Within r2SCAN+D3(BJ), Ga2AlN3 [No. 157] (remark: doubtful: it includes the strain energy of another functional's geometry) is found to have a formation enthalpy of -1.06 eV/atom.
Within hybrid DFT (HSE06), Cu4TiTe4 [No. 121] (under uniaxial strain of +1.5% in the [110] direction, other dimensions fixed) is found to have a calculated min. direct gap of 1.842 eV.
Within DFT (PBEsol), BaSr3Mg2AsP3 [No. 8] is found to have an effective mass of electrons of 0.40 m_e.
Within DFT (PBEsol), Cd3Mg2STe4 [No. 44] (remark: doubtful) is found to have a direction-averaged optical dielectric constant of 6.969, a κ_l,avg (300 K) of 3.549 W/(m·K), an isotopically pure lattice thermal conductivity κ_pure at 300 K, averaged over x, y and z of 3.601 W/(m·K) and an orientationally averaged refractive index in the long-wavelength limit of 2.640.
Within DFT (r2SCAN), Nb2Ni4Al3Ge3 [No. 139] (P = 10 GPa) is found to have a DOS within ~0.4 eV of E_F of 0.303 states/eV per atom.
Within rVV10, Ti2Sn3S7Se3 [No. 156] (-0.75% uniaxial deformation along [11-20]) is found to have a uniaxial stress σ (positive in tension) of -0.750 GPa.
Within hybrid DFT (HSE06), Mg3Zn2Se5 [R-3m] is found to have a volume of 19.8 Å^3/atom.
Within DFT (r2SCAN), Lu5In [No. 123] is found to have a C33 of 64.11 GPa, a C44 of 35.75 GPa, a Hill-averaged Poisson ratio of 0.280, a longitudinal wave speed c_L in a polycrystal of 2.898 km s⁻¹, a transverse sound velocity v_t of the polycrystalline aggregate of 1.601 km s⁻¹ and a θ_D^el of 175.7 K.
Within DFT (PBEsol), BeZnO2 [No. 122] ((100) biaxial strain, ε = +1%) is found to have a volume of 9.0 Å^3/atom.
Within DFT (r2SCAN), ordered Sn0.1Si0.5Ge0.4 [No. 44] is found to have a mean separation ⟨d⟩ between silicon and its 4 closest neighbors of 2.444 Å.
bismuth sulfide (Bi2S3) [No. 167] (+1.6% uniaxial deformation along [0001]) was studied in rev-vdW-DF2, where its lowest optical phonon frequency at Γ (imaginary shown as negative) equals 39.65 cm-1.
Within DFT (PBEsol), Co3PtN [No. 221] is found to have a C44 of 100.3 GPa, a highest spin moment of any atom of 1.484 μ_B, a Hill-averaged Poisson ratio of 0.309, a longitudinal wave speed c_L in a polycrystal of 5.885 km s⁻¹, a transverse sound velocity v_t of the polycrystalline aggregate of 3.093 km s⁻¹ and a θ_D^el of 469.7 K.
Ta4N3 [I4/mmm] (+1.6% uniaxial strain along [001]) was studied in hybrid DFT (HSE06) (remark: without LO-TO splitting), where its highest Γ-point phonon frequency equals 598 cm-1.
Within DFT (PBEsol), Cu2Zn4GeSi [P-6m2] is found to have a formation enthalpy of 0.12 eV/atom.
1T-vanadium disulfide was studied in r2SCAN+SOC, where its total magnetic moment per atom equals 0.33 μ_B/atom.
Si3Ge2Sn [No. 119] (-1.2% uniaxial deformation along [001]) was studied in DFT (r2SCAN), where its volume equals 23.0 Å^3/atom.
Within HISS, CsSeO4 [No. 2] is found to have a volume of 21.4 Å^3/atom.
potassium tantalate (KTaO3) [No. 65] was studied in DFT (LDA), where its calculated bandgap energy equals 2.09 eV. In the lab, KTaO3 (cubic perovskite, Pm-3m) shows a band gap of 3.62 eV (286 K, second of two analyses of same data, Faraday effect).
NiAl4Si [P4/mmm] was studied in DFT (r2SCAN), where its formation enthalpy equals -0.25 eV/atom.
ordered In0.5Ga0.5N [No. 156] (P = 3 GPa) was studied in DFT (PBEsol) (remark: without LO-TO splitting), where its highest Γ-point phonon frequency equals 663 cm-1.
Within DFT (r2SCAN), MnAl2 [No. 123] (with the lattice vectors of MnGa2) is found to have a DOS within ~0.2 eV of E_F of 0.424 states/eV per atom, a ⟨v_F⟩ of 5.237 10⁵ m/s, a spin polarization ratio near the Fermi energy of -21.92 % and a highest spin moment of any atom of 2.260 μ_B.
ZnN2F2 [No. 12] (P = 1 GPa) was studied in r2SCANh, where its calculated bandgap energy equals 6.72 eV.
Na2Ga2OSe3 [C2] was studied in DFT (PBEsol) (remark: without LO-TO splitting), where its highest Γ-point phonon frequency equals 602 cm-1.
gallium selenide (GaSe) [No. 225] was studied in DFT (r2SCAN), where its DOS within ~0.2 eV of E_F equals 0.410 states/eV per atom and its ⟨v_F⟩ equals 9.725 10⁵ m/s.
Within hybrid DFT (HSE06), Na2CaSiSe4 [No. 121] is found to have a calculated bandgap energy of 3.02 eV.
Within DFT (r2SCAN), Mg5ZnO6 [No. 187] ((11-20) biaxial strain, ε = -1%) is found to have a volume of 10.9 Å^3/atom.
Within DFT (r2SCAN), Hf2MoN [Immm] is found to have a volume of 16.1 Å^3/atom.
ordered Al0.5In0.5F2 [No. 15] was studied in HSE03+SOC, where its volume equals 13.9 Å^3/atom.
Within MACE-MPA-0 (machine-learned potential), La4Mg3Ga [No. 166] (-1.5% uniaxial deformation along [1-100]) is found to have a lowest optical phonon frequency at Γ (imaginary shown as negative) of 58.57 cm-1.
Mn3Co4Pb [No. 139] was studied in DFT (LDA) (remark: doubtful: it includes the strain energy of another functional's geometry), where its formation enthalpy equals 0.28 eV/atom.
Ag5BiF8 [No. 12] was studied in DFT (r2SCAN), where its lattice parameter along the a axis equals 9.687 Å, its unit-cell parameter b equals 7.585 Å, its length of lattice vector c equals 7.366 Å, its calculated density equals 6.596 g cm⁻³, its ⟨d_NN⟩ equals 2.317 Å and its lattice parameter β (conventional cell) equals 123.1 deg.
Within hybrid DFT (HSE06), Ga3AsN2 [No. 156] is found to have a DOS within ~0.2 eV of E_F of 0.085 states/eV per atom.